Calculated properties

| crystal | system | functional | remark | thickness above which it is more stable than the rutile (P42/mnm) phase (at that phase's density) [nm] |
|---|---|---|---|---|
| free film of α-PbO2-type (Pbcn) TiO2 | bare, from bulk and surface energies alone | r²SCAN on r²SCAN+rVV10 geometries | the same calculation in r2SCAN+rVV10 missed its lab check; probably wrong, as the bulk phases come out in the wrong order | 11 |